{"formula": "Cu2GeSe3", "sg": "Cmc21", "xc": "DFT-r2SCAN", "Pugh ratio (K/G)": 2.28, "speed of sound (longitudinal) [km s⁻¹]": 4.35, "transverse elastic wave velocity vt [km s⁻¹]": 2.29, "average speed of sound [km s⁻¹]": 2.56, "Debye temperature θD [K]": 274, "glass limit of κ_lat [W m⁻¹ K⁻¹]": 0.64, "expt.": "Cu2GeSe3 (Imm2): transverse speed of sound 2.41 km/s (298 K, ultrasonic), Debye temperature 168 K; Cu2GeSe3 (high-temperature cubic, F-43m): longitudinal speed of sound 4.02 km/s (polycrystal, ultrasonic)"}
{"formula": "LuTiO3 perovskite", "xc": "r²SCAN+U", "Pugh ratio (K/G)": 2.53, "speed of sound (longitudinal) [km s⁻¹]": 6.03, "transverse elastic wave velocity vt [km s⁻¹]": 3.07, "average speed of sound [km s⁻¹]": 3.44, "Debye temperature θD [K]": 456, "glass limit of κ_lat [W m⁻¹ K⁻¹]": 1.3}
{"formula": "Ca3SnSe4", "sg": "P4/mmm", "xc": "r²SCAN+rVV10", "Pugh ratio (K/G)": 1.62, "speed of sound (longitudinal) [km s⁻¹]": 4.74, "transverse elastic wave velocity vt [km s⁻¹]": 2.76, "average speed of sound [km s⁻¹]": 3.06, "Debye temperature θD [K]": 307, "glass limit of κ_lat [W m⁻¹ K⁻¹]": 0.65}
{"formula": "Ag2CdGeS4", "sg": "Pna21", "xc": "DFT-r2SCAN", "Pugh ratio (K/G)": 3.76, "speed of sound (longitudinal) [km s⁻¹]": 4.08, "transverse elastic wave velocity vt [km s⁻¹]": 1.81, "average speed of sound [km s⁻¹]": 2.04, "Debye temperature θD [K]": 214, "glass limit of κ_lat [W m⁻¹ K⁻¹]": 0.53}
{"formula": "Mn3Ir4Ga", "sg": "Pmmm", "xc": "DFT-r2SCAN", "remark": "metallic, and in good metals electrons carry most of the heat", "Pugh ratio (K/G)": 2.09, "speed of sound (longitudinal) [km s⁻¹]": 5.06, "transverse elastic wave velocity vt [km s⁻¹]": 2.73, "average speed of sound [km s⁻¹]": 3.05, "Debye temperature θD [K]": 377, "glass limit of κ_lat [W m⁻¹ K⁻¹]": 1.0}
{"formula": "MgIn2Te4", "sg": "R-3m", "xc": "r²SCAN+rVV10", "Pugh ratio (K/G)": 2.07, "speed of sound (longitudinal) [km s⁻¹]": 2.92, "transverse elastic wave velocity vt [km s⁻¹]": 1.58, "average speed of sound [km s⁻¹]": 1.76, "Debye temperature θD [K]": 162, "glass limit of κ_lat [W m⁻¹ K⁻¹]": 0.32}
{"formula": "LiAg(BF4)2", "sg": "P-3m1", "xc": "DFT-r2SCAN", "Pugh ratio (K/G)": 2.38, "speed of sound (longitudinal) [km s⁻¹]": 4.29, "transverse elastic wave velocity vt [km s⁻¹]": 2.23, "average speed of sound [km s⁻¹]": 2.49, "Debye temperature θD [K]": 325, "glass limit of κ_lat [W m⁻¹ K⁻¹]": 0.93}
{"formula": "BaZnO2", "sg": "P3121", "xc": "DFT-r2SCAN", "Pugh ratio (K/G)": 2.56, "speed of sound (longitudinal) [km s⁻¹]": 4.94, "transverse elastic wave velocity vt [km s⁻¹]": 2.50, "average speed of sound [km s⁻¹]": 2.81, "Debye temperature θD [K]": 326, "glass limit of κ_lat [W m⁻¹ K⁻¹]": 0.84}
{"formula": "V3Cr3Ga2", "sg": "R32", "xc": "DFT-r2SCAN", "remark": "metallic, and in good metals electrons carry most of the heat", "Pugh ratio (K/G)": 1.30, "speed of sound (longitudinal) [km s⁻¹]": 5.82, "transverse elastic wave velocity vt [km s⁻¹]": 3.59, "average speed of sound [km s⁻¹]": 3.96, "Debye temperature θD [K]": 490, "glass limit of κ_lat [W m⁻¹ K⁻¹]": 1.2}
{"formula": "Rb2K2CdAs2", "sg": "R-3m", "xc": "r²SCAN+rVV10", "Pugh ratio (K/G)": 2.42, "speed of sound (longitudinal) [km s⁻¹]": 2.88, "transverse elastic wave velocity vt [km s⁻¹]": 1.49, "average speed of sound [km s⁻¹]": 1.67, "Debye temperature θD [K]": 145, "glass limit of κ_lat [W m⁻¹ K⁻¹]": 0.28}
{"formula": "SnIrSe4", "sg": "C2/m", "xc": "r²SCAN+rVV10", "remark": "metallic, and in good metals electrons carry most of the heat", "Pugh ratio (K/G)": 2.41, "speed of sound (longitudinal) [km s⁻¹]": 3.19, "transverse elastic wave velocity vt [km s⁻¹]": 1.65, "average speed of sound [km s⁻¹]": 1.84, "Debye temperature θD [K]": 192, "glass limit of κ_lat [W m⁻¹ K⁻¹]": 0.44}
{"formula": "Mg2AgAu2", "sg": "P4/mbm", "xc": "DFT-r2SCAN", "remark": "metallic, and in good metals electrons carry most of the heat", "Pugh ratio (K/G)": 3.49, "speed of sound (longitudinal) [km s⁻¹]": 3.39, "transverse elastic wave velocity vt [km s⁻¹]": 1.54, "average speed of sound [km s⁻¹]": 1.74, "Debye temperature θD [K]": 196, "glass limit of κ_lat [W m⁻¹ K⁻¹]": 0.52}